Simulation summary

Task: estimate the r2SCAN result for BaPd9Ge2 in I41/amd, No. 141.
Answer: quadrupole coupling size (Ge) 34.9 MHz and highest NQR line (Ge) 5.73 MHz